MACE-MPA-0 (machine-learned potential) run on ordered In0.6Ga0.4As (space group C2) finished: bulk modulus = 55 GPa
GAM run on HfTiNiSi2(100) surface (space group I-4m2), 9.5 Å film finished: work function = 3.90 eV
PBEsol+DMFT run on CrIr4(001) surface (space group I4/m), 7.5 Å film finished: largest lasting moment of a d shell in the paramagnet = 3.803 μB, largest instantaneous moment of a d shell = 3.998 μB
r²SCAN+D3(BJ) run on TiVInC (space group P-3m1), neutral Ti vacancy, 32-atom cell, from the pure elements finished: formation energy = 5.15 eV
PET-OMat-S (machine-learned potential) run on GaAl6Sb7 (space group R3m), neutral Ga-on-Sb antisite (site 2 of 7), 42-atom cell, from the pure elements finished: formation energy = 1.76 eV
DFT-PBEsol run on SnSiGe2 (space group Pmc21), Al substituting for Sn (site 2 of 2), 1 in 8 finished: calculated gap between filled and empty levels = 0.000 eV
DFT (LDA) run on Al12Si (space group Im-3), (001) surface, 3.8 Å film finished: work function = 4.06 eV
HSEsol run on Ca3PbH2(110) surface (space group Cmcm), 6.9 Å film finished: calculated band gap = 0.00 eV
PET-MAD-S 1.6 (machine-learned potential) run on Pt2In3 (space group P-3m1), Na substituting for In (6-fold site), 1 in 18 finished: substitution energy = 0.12 eV
N12 run on SrFe2P4 (space group I4/mmm), neutral P on the Fe site, 28-atom cell, from the pure elements (remark: doubtful: it includes the strain energy of another functional's geometry) finished: formation energy = 2.86 eV
DFT-r2SCAN run on Sc6IrCo5 (space group Cmmm) finished: volume = 15.7 Å³/atom
DFT (LDA) run on RuAsSe(110) surface (space group P21/c), 8.2 Å film (remark: doubtful: the gap is so narrow that the bands may be crossed or inverted) finished: calculated band gap = 0.10 eV
DFT-r2SCAN run on AgPt3Au4Al8 (space group P1) finished: volume = 16.6 Å³/atom
r²SCAN+SOC run on Ba3SrTa2O9 (space group P-3m1), C substituting for O (6-fold site), 11.1% C (remark: doubtful: differences from other cells or methods may come from unequal k-meshes, smearings or other settings) finished: largest spin moment on one atom = 0.765 μB
r²SCAN+D3(BJ)-ATM+SOC run on CaLa3Se4 (space group Cmmm), neutral Se vacancy (next to 1 Ca and 5 La), 32-atom cell, from the pure elements (remark: doubtful: it includes the strain energy of another functional's geometry) finished: formation energy = 5.13 eV
DFT-r2SCAN run on KNiRhCl6 (space group P312), neutral Cl self-interstitial, 27-atom cell finished: largest shift of a host atom = 0.215 Å
optPBE-vdW run on SrRhZnIn (space group R3m) finished: density of states within about 0.2 eV of the Fermi level = 0.674 states/eV per atom, mean Fermi velocity = 3.495 10⁵ m/s
DFT-PBEsol run on ordered Cs0.5Rb0.5BrF (space group I4mm) finished: electron effective mass = 1.13 m_e
DFT-r2SCAN run on Au5Zn2Al2(001) surface (space group C2/m), 10.4 Å film finished: mean distance to the nearest neighbour = 2.578 Å, distance between the film's outermost nuclei = 8.399 Å, shortest distance between two atoms = 2.505 Å
DFT-HSE06 run on MnAu5Cu6(001) surface (space group Immm), 11.8 Å film finished: calculated band gap = 0.00 eV
MACE-MPA-0 (machine-learned potential) run on Ti2CrIr (space group P4/mmm) finished: shear modulus (Hill average) = 82.58 GPa, Young's modulus (Hill average) = 218.4 GPa, elastic constant C11 = 306.1 GPa, elastic constant C12 = 148.9 GPa, elastic constant C13 = 148.7 GPa, elastic constant C33 = 341.5 GPa
r²SCAN+D3(BJ)-ATM run on Rb2CdFCl3(010) surface (space group Immm), 12.9 Å film finished: electron affinity = 2.43 eV
r²SCAN+D4 run on Zn7S5Te2 (space group Cm) finished: calculated widest gap near the Fermi level = 1.468 eV, calculated gap between filled and empty levels = 1.468 eV
DFT-r2SCAN run on YRhBi2 (space group P4/nmm) finished: calculated band gap = 0.00 eV